Simulation summary

At the PBEsol + Boltzmann transport with a constant mean free path level, Al$_2$CuMg in Cmcm, No. 63 (r2SCAN-optimized geometry with lattice parameters a < c < b) (remark: not checked against measurements) shows a transverse orbital magnetoresistance Δρ/ρ (averaged over three axes, with field times mean free path at 100 T nm) of 2.1 %, a transverse orbital magnetoresistance Δρ/ρ (averaged over three axes, with field times mean free path at 1000 T nm) of 38 %, a longitudinal orbital magnetoresistance Δρ/ρ (averaged over three axes, with field times mean free path at 100 T nm) of 1.2 % and a longitudinal orbital magnetoresistance Δρ/ρ (averaged over three axes, with field times mean free path at 1000 T nm) of 20 %.

At the harmonic transition-state theory on RPBE//rev-vdW-DF2 level, the reaction H2O* → OH* + H* on Si-terminated tetragonal MoSi2(112) precovered with 14.5 O per nm² (1.24 nm² cell) (remark: the surface itself rearranges; the layer rearranges into a lower form than its reference; the layer has a lower arrangement that the search missed; the barrier may be too high, as the path starts above the reactants' lowest state; the layer rearranges into a higher form than its reference, and a lower one may exist; may include a further rebuilding of the surface) shows a log10 of the backward rate constant in s⁻¹ (300 °C, per site at unit coverages) of -2.0.

According to DFT (r2SCAN), an In atom (bonded to 5 O; 3.96 Å from the defect) at an O vacancy (charge 0; the missing O was bonded to 2 In and 1 Zn; nearest metals Zn at 1.6 Å, In at 1.9 Å, In at 2.5 Å, Ga at 3.0 Å and Ga at 3.5 Å) in low-density amorphous structure of InGaZnO$_4$ at 4.75 grams per cubic centimetre (remark: such values missed their lab check, which had only other elements; a learned potential made the glass) has a quadrupole coupling C_Q of ¹¹⁵In of 132 MHz and a field-gradient asymmetry η of 0.61.

According to PBE0-D3(BJ)//ωB97X-D3(BJ), gaseous ZrHCl2 (name: dichlorohydridozirconium) (remark: not checked against measurements; a ground state's spin is unsure) has an adiabatic electron affinity of 1.33 eV and an anion vertical detachment energy of 1.52 eV.

According to DFT (r2SCAN), an Na atom inserted into amorphous Al$_3$O$_3$N (net charge +1, mean of per-cell minimum-energy sites) (remark: a learned potential made the glass) has a Bader charge of Na of 0.85 e and a net spin moment of 0 μB.

At the HSE06 (relaxed in HSE06) level, the N_O defect in a-In-Ga-Zn-O with a cation ratio of In:Ga:Zn = 1:2:1 (at an O site with original Ga–O bond lengths of 1.82, 1.85 and 2.09 Å) (remark: a learned potential made the glass; not checked against measurements, and a related check on crystals missed; one site in one model; includes a lasting rearrangement of the glass) shows a transition level below conduction band (+1/0) of 0.22 eV, a transition level below conduction band (0/-1) of 0.95 eV, a transition level above valence band (+1/-1) of 2.03 eV, a transition level above valence band (+1/0) of 2.39 eV and a transition level above valence band (0/-1) of 1.66 eV.

According to DFT (r2SCAN), an O atom (bonded to 3 In and 1 Zn; 2.71 Å from the defect) at an O vacancy holding two H (charge 0; as two H on metals; the missing O was bonded to 3 In; nearest metals In at 2.0 Å, In at 2.1 Å, In at 2.3 Å, In at 2.8 Å and In at 3.3 Å) in amorphous In-Zn oxide (In:Zn = 5:1) (remark: not checked against measurements; a learned potential made the glass; with the core hole its sign may differ) has an initial-state O 1s binding-energy shift (relative to its element's mean in the defect-free film) of 0.47 eV and an initial-state O 1s binding-energy shift (relative to the same atom without the defect) of 0.16 eV.

At the transition-state theory on optB88-vdW//r2SCAN+rVV10 level, the reaction O-H* + Ru(tmm)(CO)3 → O-Ru(CO)3(tmm·H)* (Ru(tmm)(CO)3 = tricarbonyl(trimethylenemethane)ruthenium) at a full inhibitor layer of acetic acid (bound by AcOH + OH* → C2H3O2* + H2O; 4.1 per nm²), less one molecule per cell, on amorphous MoO$_3$ slab with a surface OH density of 4.1 per nm², modeling the native oxide on molybdenum (supercell area 1.46 nm², p$_{gas}$ = 10 Pa) (remark: not checked against measurements; a structure isn't fully relaxed; from a constrained structure, not a true saddle; one patch of a glass that a learned potential made; the reference layer relaxed to a lower form; with estimated vibrations) shows a Arrhenius activation energy of the reaction from the adsorbed state (250 °C) of 0.96 eV, a log10 of the rate constant of the reaction from the adsorbed state in s⁻¹ (250 °C) of 3.9, a log10 of the reverse rate constant in s⁻¹ (250 °C) of 2.9 and a log10 of the forward rate per site in s⁻¹, ignoring the reverse reaction (250 °C) of -3.7.

At the rev-vdW-DF2 level, substitutional Ge at the Co site 0.9 Å below the Co/Si-terminated CoSi(100) surface (optimized geometry has Ge off its nominal site) (remark: this method missed its lab check on pure metals; the clean slab may be magnetic) shows a substitution energy (Ge taken from solid Ge, Co returned to ferromagnetic solid Co) of 0.66 eV.

According to DD-RSH-CAM, Si on Al's site in α-Al2O3 in R-3c (remark: this method missed its lab check) has a highest stable charge of 1 e and a lowest stable charge of -1 e.

According to r2SCAN-D4//ωB97X-D3(BJ), the gas-phase dissociative ionization e⁻ + Nb(NtBu)(OH)3 → Nb(OH)3⁺ + NtBu + 2 e⁻ (remark: not checked against measurements) has a thermochemical threshold energy at 0 K of 11.86 eV.

According to rev-vdW-DF2, the Ni(CH$_2$CHCH)/NiAl(110) adsorption system (Al/Ni-terminated, 12.8 Al/nm² preadsorbed) (0.94 nm² surface supercell) has a shortest bond from adsorbate Ni to surface Al of 2.38 Å, a shortest bond from adsorbate C to surface Al of 2.02 Å, a longest Ni-C bond length within the adsorbate of 2.16 Å, a longest C-H bond length within the adsorbate of 1.11 Å and a longest C-C bond length within the adsorbate of 1.50 Å.